ZrGa3 [I4/mmm]
functional: DFT (r2SCAN)
ρ_ph(300 K) along the best-conducting direction (r2SCAN): 13.50 uOhm cm
resistivity anisotropy ρ_max/ρ_min (r2SCAN): 1.07
r2SCAN electron-phonon resistivity at 77 K in the Ziman approximation: 2.28 uOhm cm
phonon-limited (1/ρ)(dρ/dT) at room temperature from r2SCAN: 0.358 % per K
electron transport lifetime τ_tr at room temperature (Drude model, r2SCAN): 12.9 fs
unscreened plasma frequency ω_p from the r²SCAN functional: 5.25 eV

Ca2IrH6 [Fm-3m]
functional: DFT (r2SCAN)
ρ_ph(300 K) along the best-conducting direction (r2SCAN): 23.74 uOhm cm

Li2ZnSi [P63/mmc]
functional: DFT (r2SCAN)
ρ_ph(300 K) along the best-conducting direction (r2SCAN): 15.97 uOhm cm
resistivity anisotropy ρ_max/ρ_min (r2SCAN): 4.64
r2SCAN electron-phonon resistivity at 77 K in the Ziman approximation: 2.20 uOhm cm
phonon-limited (1/ρ)(dρ/dT) at room temperature from r2SCAN: 0.41 % per K
electron transport lifetime τ_tr at room temperature (Drude model, r2SCAN): 25.9 fs
unscreened plasma frequency ω_p from the r²SCAN functional: 2.95 eV

epsilon-TiH2 [I4/mmm]
functional: DFT (r2SCAN)
ρ_ph(300 K) along the best-conducting direction (r2SCAN): 21.79 uOhm cm
resistivity anisotropy ρ_max/ρ_min (r2SCAN): 1.09
Ziman resistivity ρ_e-ph at T = 77 K: 3.21 uOhm cm
phonon-limited (1/ρ)(dρ/dT) at room temperature from r2SCAN: 0.391 % per K
electron transport lifetime τ_tr at room temperature (Drude model, r2SCAN): 20.0 fs
unscreened plasma frequency ω_p from the r²SCAN functional: 3.26 eV

ThCr2Si2-type LaIr2Si2
functional: DFT (r2SCAN)
ρ_ph(300 K) along the best-conducting direction (r2SCAN): 8.99 uOhm cm
resistivity anisotropy ρ_max/ρ_min (r2SCAN): 2.8
r2SCAN electron-phonon resistivity at 77 K in the Ziman approximation: 2.26 uOhm cm
phonon-limited (1/ρ)(dρ/dT) at room temperature from r2SCAN: 0.38 % per K
electron transport lifetime τ_tr at room temperature (Drude model, r2SCAN): 18.3 fs
unscreened plasma frequency ω_p from the r²SCAN functional: 4.13 eV

SrZn2Al2 [I4/mmm]
functional: DFT (r2SCAN)
ρ_ph(300 K) along the best-conducting direction (r2SCAN): 9.65 uOhm cm
resistivity anisotropy ρ_max/ρ_min (r2SCAN): 1.3
r2SCAN electron-phonon resistivity at 77 K in the Ziman approximation: 1.48 uOhm cm
phonon-limited (1/ρ)(dρ/dT) at room temperature from r2SCAN: 0.37 % per K
Drude transport lifetime τ_tr at room temperature: 12.9 fs
unscreened plasma frequency ω_p from the r²SCAN functional: 6.02 eV

Li2IrGa [F-43m]
functional: DFT (r2SCAN)
ρ_ph(300 K) along the best-conducting direction (r2SCAN): 6.97 uOhm cm
resistivity anisotropy ρ_max/ρ_min (r2SCAN): 1
r2SCAN electron-phonon resistivity at 77 K in the Ziman approximation: 1.13 uOhm cm
phonon-limited (1/ρ)(dρ/dT) at room temperature from r2SCAN: 0.38 % per K
electron transport lifetime τ_tr at room temperature (Drude model, r2SCAN): 15.7 fs
unscreened plasma frequency ω_p from the r²SCAN functional: 6.69 eV

LaZn2Al2 [I4/mmm]
functional: DFT (r2SCAN)
ρ_ph(300 K) along the best-conducting direction (r2SCAN): 11.56 uOhm cm
resistivity anisotropy ρ_max/ρ_min (r2SCAN): 1.99
r2SCAN electron-phonon resistivity at 77 K in the Ziman approximation: 2.15 uOhm cm
phonon-limited (1/ρ)(dρ/dT) at room temperature from r2SCAN: 0.366 % per K
electron transport lifetime τ_tr at room temperature (Drude model, r2SCAN): 15.3 fs
unscreened plasma frequency ω_p from the r²SCAN functional: 4.81 eV